Calculated properties

r2SCAN+rVV10 predicts that the band of the antisymmetric deformation of SiH3 bonded to O (2 modes per cell) at the reacting site before the step O-H* + O-SiH3* → (O)2SiH2* + H2 (earlier: SiH3(NiPr2) binds at O-H and loses NiPr2 as HNiPr2) on amorphous SiO2 with 4.1 OH per nm² (1.5 nm² cell) (remark: such values missed their lab check in r2SCAN+rVV10; one small patch, and a learned potential made the glass) has a harmonic wavenumber of the band's lowest mode of 952 cm-1, a harmonic wavenumber of the band's highest mode of 972 cm-1, a harmonic wavenumber (as seen by a field normal to the surface) of 953 cm-1 and a harmonic wavenumber (as seen by a field parallel to the surface) of 962 cm-1.
r2SCAN+rVV10 predicts that the band of the antisymmetric deformation of CH3 bonded to C (mixed with the scissor of CH2 bonded to C and N; antisymmetric deformation of CH3 bonded to N; 7 modes per cell) at the reacting site after the step Si-H* + Hf(NEtMe)4 → Si-Hf(NEtMe)3* + HNEtMe on Si(100)-(2×1), with one H on each dimer atom (1.2 nm² cell) (remark: the product may have lower forms) has a harmonic wavenumber of the band's lowest mode of 1454 cm-1 and a harmonic wavenumber of the band's highest mode of 1493 cm-1.